{"compound": "rock-salt PbSe", "space_group": "Fm-3m", "system": "Be on Pb's site", "method": "DD-RSH-CAM", "shortest Be–Se bond length, q = 0 [Å]": 2.16, "off-center distance of the Be dopant, charge state 0 [Å]": 1.28}